Simulation summary

We ran r²SCAN on the 12 O atoms (those within 4 Å of the defect) at an O vacancy (charge +2; the missing O was bonded to 1 Ga and 2 Zn; nearest metals Zn at 2.6 Å, Zn at 2.8 Å, Zn at 2.9 Å, Ga at 2.9 Å and Ga at 3.5 Å) in InGaZnO4 with an amorphous structure (remark: not checked against measurements; a learned potential made the glass; without the cell's charged background, about 0.2 eV higher per unit of positive charge) and found that its mean initial-state O 1s binding-energy shift (relative to the same atoms without the defect) is 0.17 eV.